InScO3 (R32, no. 155) by LDA => calculated smallest direct gap 3.100 eV
ZrGeSi2O8 (P3) by GGA-PBEsol => calculated smallest direct gap 4.698 eV
GaAlN2 (Cm, no. 8) by HSE06@PBE => calculated smallest direct gap 4.244 eV
CaMgF4 (P4/mmm, no. 123) by HSE06@PBE => calculated smallest direct gap 8.395 eV